We ran r²SCAN on Y4Ir7Ge6 (space group Im-3m, No. 229) and found that its 4p orbital population per Ge atom (occupied states) is 2.9 and its occupied Ge 4p band center relative to the Fermi level is -3.73 eV. When MnCu4Zn7 (space group P-1, No. 2) is calculated with r²SCAN, the 3d orbital population per Mn atom (occupied states) is 5.8, the occupied Mn 3d band center relative to the Fermi level is -3.19 eV, the 3d orbital population per Cu atom (occupied states) is 9.8, the occupied Cu 3d band center relative to the Fermi level is -3.37 eV, the 3d orbital population per Zn atom (occupied states) is 10 and the occupied Zn 3d band center relative to the Fermi level is -7.84 eV.